{"compound": "CeNbO4", "space_group": "C2/c", "system": "(010) surface, ending in 2 O over Ce, from the bulk band edges", "method": "HSE06", "ionization energy [eV]": 5.70}
{"compound": "NiZnP₂O₇", "space_group": "#12", "system": "configurationally random alloy", "method": "r2SCAN+U", "mixing energy [meV/atom]": -3.6, "interaction parameter [eV per shared site]": -0.079, "net spin moment [μB/atom]": 0.00, "density [g/cm³]": 4.18, "volume above Vegard's law [%]": 1.2}
{"compound": "orthorhombic-I zirconium dioxide", "space_group": "#61", "system": "sulfur replacing oxygen, Wyckoff 8c, x = 0.13, y = 0.71, z = 0.37", "method": "DD-RSH-CAM", "remark": "further charges may be stable", "transition level above valence band (+4/+2) [eV]": 2.42, "transition level below conduction band (+4/+2) [eV]": 3.87, "transition level above valence band (+2/0) [eV]": 2.59, "transition level below conduction band (+2/0) [eV]": 3.70}
{"compound": "MgCo₂Si (001)", "space_group": "#123", "system": "Co-terminated, with Si beneath", "method": "r2SCAN", "work function [eV]": 4.07}